Calculated properties

AgNiInF<sub>6</sub> (P-31c, No. 163), temperature: 300 K
functional: r2SCAN+U
50% quantile of the κ<sub>L</sub>-weighted phonon frequency distribution for a 100 nm grain size: 47 cm⁻¹
90% quantile of the κ<sub>L</sub>-weighted phonon frequency distribution for a 100 nm grain size: 184 cm⁻¹

K2NiAs2 (Cmcm), at 300 K
functional: r2SCAN+rVV10
50% quantile of the κ<sub>L</sub>-weighted phonon frequency distribution for a 100 nm grain size: 40 cm⁻¹
90% quantile of the κ<sub>L</sub>-weighted phonon frequency distribution for a 100 nm grain size: 142 cm⁻¹

Sr3CoN3 (P63/m), at 300 K
functional: r2SCAN
50% quantile of the κ<sub>L</sub>-weighted phonon frequency distribution for a 100 nm grain size: 69 cm⁻¹
90% quantile of the κ<sub>L</sub>-weighted phonon frequency distribution for a 100 nm grain size: 143 cm⁻¹

half-Heusler TiIrAs (F-43m), at 600 K
functional: r2SCAN
50% quantile of the κ<sub>L</sub>-weighted phonon frequency distribution for a 100 nm grain size: 88 cm⁻¹
90% quantile of the κ<sub>L</sub>-weighted phonon frequency distribution for a 100 nm grain size: 152 cm⁻¹

MnSO4 (Pmn21), at 300 K
functional: r2SCAN+U
50% quantile of the κ<sub>L</sub>-weighted phonon frequency distribution for a 100 nm grain size: 78 cm⁻¹
90% quantile of the κ<sub>L</sub>-weighted phonon frequency distribution for a 100 nm grain size: 186 cm⁻¹

calcium copper selenite (C2/c, No. 15), temperature: 600 K
functional: r2SCAN
50% quantile of the κ<sub>L</sub>-weighted phonon frequency distribution for a 100 nm grain size: 67 cm⁻¹
90% quantile of the κ<sub>L</sub>-weighted phonon frequency distribution for a 100 nm grain size: 240 cm⁻¹

Cr<sub>2</sub>MoSiO<sub>6</sub> (P1, No. 1), temperature: 600 K
functional: r2SCAN+U
50% quantile of the κ<sub>L</sub>-weighted phonon frequency distribution for a 100 nm grain size: 108 cm⁻¹
90% quantile of the κ<sub>L</sub>-weighted phonon frequency distribution for a 100 nm grain size: 241 cm⁻¹

alpha-phosphorus(V) nitride (C2/c, No. 15), temperature: 300 K
functional: r2SCAN
50% quantile of the κ<sub>L</sub>-weighted phonon frequency distribution for a 100 nm grain size: 196 cm⁻¹
90% quantile of the κ<sub>L</sub>-weighted phonon frequency distribution for a 100 nm grain size: 474 cm⁻¹

BaBiO<sub>2</sub>I (Cmcm, No. 63), temperature: 300 K
functional: r2SCAN
50% quantile of the κ<sub>L</sub>-weighted phonon frequency distribution for a 100 nm grain size: 49 cm⁻¹
90% quantile of the κ<sub>L</sub>-weighted phonon frequency distribution for a 100 nm grain size: 321 cm⁻¹

rutile manganese(IV) oxide, temperature: 300 K
functional: r2SCAN+U
50% quantile of the κ<sub>L</sub>-weighted phonon frequency distribution for a 100 nm grain size: 199 cm⁻¹
90% quantile of the κ<sub>L</sub>-weighted phonon frequency distribution for a 100 nm grain size: 355 cm⁻¹

TaPtGa (F-43m, No. 216), temperature: 600 K
functional: r2SCAN
50% quantile of the κ<sub>L</sub>-weighted phonon frequency distribution for a 100 nm grain size: 88 cm⁻¹
90% quantile of the κ<sub>L</sub>-weighted phonon frequency distribution for a 100 nm grain size: 150 cm⁻¹

Cu2SO4 (C2/c), at 300 K
functional: r2SCAN
50% quantile of the κ<sub>L</sub>-weighted phonon frequency distribution for a 100 nm grain size: 52 cm⁻¹
90% quantile of the κ<sub>L</sub>-weighted phonon frequency distribution for a 100 nm grain size: 270 cm⁻¹

K<sub>2</sub>Cu<sub>3</sub>P<sub>4</sub>O<sub>12</sub>F<sub>4</sub> (P2<sub>1</sub>/c, No. 14), temperature: 300 K
functional: r2SCAN
50% quantile of the κ<sub>L</sub>-weighted phonon frequency distribution for a 100 nm grain size: 39 cm⁻¹
90% quantile of the κ<sub>L</sub>-weighted phonon frequency distribution for a 100 nm grain size: 239 cm⁻¹

MnGeSe<sub>3</sub> (R-3, No. 148), temperature: 600 K
functional: r2SCAN+rVV10
50% quantile of the κ<sub>L</sub>-weighted phonon frequency distribution for a 100 nm grain size: 48 cm⁻¹
90% quantile of the κ<sub>L</sub>-weighted phonon frequency distribution for a 100 nm grain size: 84 cm⁻¹

Y<sub>2</sub>FeAlO<sub>6</sub> (P2<sub>1</sub>/c, No. 14), temperature: 300 K
functional: r2SCAN+U
50% quantile of the κ<sub>L</sub>-weighted phonon frequency distribution for a 100 nm grain size: 93 cm⁻¹
90% quantile of the κ<sub>L</sub>-weighted phonon frequency distribution for a 100 nm grain size: 287 cm⁻¹

ZrSiTe<sub>4</sub> (Cmc2<sub>1</sub>, No. 36), temperature: 600 K
functional: r2SCAN+rVV10
50% quantile of the κ<sub>L</sub>-weighted phonon frequency distribution for a 100 nm grain size: 44 cm⁻¹
90% quantile of the κ<sub>L</sub>-weighted phonon frequency distribution for a 100 nm grain size: 89 cm⁻¹

ZnInGaSe<sub>4</sub> (I-4, No. 82), temperature: 300 K
functional: r2SCAN+rVV10
50% quantile of the κ<sub>L</sub>-weighted phonon frequency distribution for a 100 nm grain size: 46 cm⁻¹
90% quantile of the κ<sub>L</sub>-weighted phonon frequency distribution for a 100 nm grain size: 86 cm⁻¹

W3MoTe6Se2 (P-6m2), at 300 K
functional: r2SCAN+rVV10
50% quantile of the κ<sub>L</sub>-weighted phonon frequency distribution for a 100 nm grain size: 67 cm⁻¹
90% quantile of the κ<sub>L</sub>-weighted phonon frequency distribution for a 100 nm grain size: 103 cm⁻¹

AgFeO4 (P-1), at 300 K
functional: r2SCAN+U
50% quantile of the κ<sub>L</sub>-weighted phonon frequency distribution for a 100 nm grain size: 65 cm⁻¹
90% quantile of the κ<sub>L</sub>-weighted phonon frequency distribution for a 100 nm grain size: 175 cm⁻¹

Ba<sub>2</sub>HfO<sub>2</sub>S<sub>2</sub> (I4/mmm, No. 139), temperature: 300 K
functional: r2SCAN
50% quantile of the κ<sub>L</sub>-weighted phonon frequency distribution for a 100 nm grain size: 91 cm⁻¹
90% quantile of the κ<sub>L</sub>-weighted phonon frequency distribution for a 100 nm grain size: 305 cm⁻¹

ScIn(AsO<sub>4</sub>)<sub>2</sub> (I-4m2, No. 119), temperature: 600 K
functional: r2SCAN
50% quantile of the κ<sub>L</sub>-weighted phonon frequency distribution for a 100 nm grain size: 88 cm⁻¹
90% quantile of the κ<sub>L</sub>-weighted phonon frequency distribution for a 100 nm grain size: 266 cm⁻¹

HfSnS<sub>4</sub> (P2/m, No. 10), temperature: 600 K
functional: r2SCAN+rVV10
50% quantile of the κ<sub>L</sub>-weighted phonon frequency distribution for a 100 nm grain size: 55 cm⁻¹
90% quantile of the κ<sub>L</sub>-weighted phonon frequency distribution for a 100 nm grain size: 129 cm⁻¹

NiRuSe<sub>4</sub> (P2<sub>1</sub>/c, No. 14), temperature: 300 K
functional: r2SCAN
50% quantile of the κ<sub>L</sub>-weighted phonon frequency distribution for a 100 nm grain size: 95 cm⁻¹
90% quantile of the κ<sub>L</sub>-weighted phonon frequency distribution for a 100 nm grain size: 158 cm⁻¹

SrAc2H4S2 (I4/mmm), at 300 K
functional: r2SCAN
50% quantile of the κ<sub>L</sub>-weighted phonon frequency distribution for a 100 nm grain size: 71 cm⁻¹
90% quantile of the κ<sub>L</sub>-weighted phonon frequency distribution for a 100 nm grain size: 126 cm⁻¹